Calculated properties

Al2 As1 P1 (R3m, no. 160), (11$\bar{2}$0) in-plane biaxial strain of -1.2% / PET-OMAD-S+D3(BJ) (machine-learned potential) / volume: 20.8 Å³ per atom
Al1 Ga5 N6 (Pm, no. 6) / PBEsol / mean electron mass: 0.19 electron masses
alpha-manganese monotelluride / r2SCAN / largest spin moment on one atom: 4.250 μB [measured: ordered moment = 5 μB (NiAs type, for Mn)]
Cr1 Na1 Se2 (R$\bar{3}$m, no. 166) / PBE / lattice constant a: 3.775 Å / lattice constant c: 20.46 Å / density: 4.594 g/cm³ / mean distance to the nearest neighbour: 2.675 Å [measured: a = 3.71, c = 20.29 Å (NaHF2 type, hexagonal axes)]
Ba1 Bi2 Co2 O8 (R$\bar{3}$, no. 148) / PBE+U / lattice constant a: 5.334 Å / lattice constant c: 25.07 Å
Mg1 O2 Zn1 (P3m1, no. 156), ε_[0001] = +2.4%, uniaxial / PBE (remark: without LO-TO splitting) / top optical phonon: 511 cm⁻¹
S4 Ti1 Zr1 (P3m1, no. 156), ε_[11$\bar{2}$0] = +1.5%, uniaxial / PBE+D3(BJ) / volume: 20.6 Å³ per atom
As3 Cd4 Cu1 (P$\bar{6}$m2, no. 187), under 1 GPa / PBEsol / lattice constant a: 4.713 Å / lattice constant c: 8.725 Å / density: 7.301 g/cm³ / mean distance to the nearest neighbour: 2.725 Å
C4 Ta1 Zr3 (Pm$\bar{3}$m, no. 221) / LAK / computed band gap: 0.00 eV
Mo1 N2 Zr1 (P$\bar{6}$m2, no. 187) / PBEsol / energy of formation: -1.27 eV per atom
Mg1 Te2 Zn1 (Cm, no. 8) / PBEsol / energy of formation: -0.60 eV per atom
cesium tribromogermanate (Pm$\bar{3}$m, no. 221), in the CsSnBr$_{3}$ lattice / PBE / mean electron mass: 0.21 electron masses